Simulation summary

formula, symmetry, case, functional, remark, ΔE_f [eV]
ferroelectric orthorhombic HfO2, -, "neutral O vacancy defect (4-fold site), in the oxygen-rich limit, using a cell of 24 atoms", PBE, -, 6.02
rhombohedral IrCo3Si4 (iridium cobalt silicide), No. 146, "neutral Co-on-Ir antisite, relative to the pure elements, supercell of 32 atoms", r2SCAN, -, 0.19
orthorhombic Ti3MoSi4 (titanium molybdenum silicide), No. 47, "neutral Ti vacancy defect (site 1 of 3), (010) biaxial strain ε = -1.5% (indexed on the ordered crystal's axes), 32 atoms per cell, elemental reference states", PBEsol, -, 1.65
cubic NiAsSe, No. 198, "neutral Se-on-Ni antisite, relative to the pure elements, supercell of 24 atoms", PBE, -, 1.98
2H-TaS2, -, "neutral S vacancy defect, in the sulfur-rich limit, using a cell of 24 atoms", PBEsol, doubtful: it includes the strain energy of another functional's geometry, 2.86
tetragonal PbSi4C5, No. 82, "neutral Si self-interstitial, relative to the pure elements, supercell of 30 atoms", PBE, doubtful: it includes the strain energy of another functional's geometry, 8.12
monoclinic SnSi5 (tin silicide), No. 10, "neutral interstitial O atom, in the tin-rich limit, using a cell of 24 atoms", PBE, doubtful, -3.12
Hf3S2Se2Te2, -, "neutral S vacancy defect in a sheet, relative to the pure elements, supercell of 27 atoms", PBE, doubtful: it includes the strain energy of another functional's geometry, 3.65
tetragonal Al3As2Sb, No. 119, "neutral As-on-Sb antisite, relative to the pure elements, supercell of 30 atoms", LDA, doubtful: it includes the strain energy of another functional's geometry, -0.56
monoclinic HfSnO4 (hafnium tin oxide), No. 11, "neutral O vacancy defect (next to 3 Sn), relative to the pure elements, supercell of 24 atoms", optB88-vdW, doubtful: it includes the strain energy of another functional's geometry, 3.65
rhombohedral Hf2Zr2C3N, No. 166, "neutral C vacancy defect (next to 6 Zr), relative to the pure elements, supercell of 32 atoms", PET-OMAD-S (machine-learned potential), -, 1.72
WS2 (tungsten sulfide), -, "neutral W vacancy defect in a sheet, in the tungsten-rich limit, using a cell of 36 atoms", PET-MAD-S 1.6 (machine-learned potential), -, 5.61
Zn6S2Se3Te, Pm, "neutral Zn vacancy (site 1 of 6), 24-atom cell, from the pure elements", r2SCAN, doubtful, 2.98
tetragonal InGa2P3 (indium gallium phosphide), No. 119, "neutral In vacancy defect, relative to the pure elements, supercell of 30 atoms", PET-OMat-S (machine-learned potential), -, 3.57
trigonal Cd3Hg3SSe5, No. 156, "neutral S-on-Se antisite (site 1 of 5), relative to the pure elements, supercell of 36 atoms", r2SCAN, -, 0.05
Hf3ZrSe8, P-3m1, "neutral Hf vacancy (site 2 of 2), 36-atom cell, from the pure elements", PBE, doubtful: it includes the strain energy of another functional's geometry, 7.22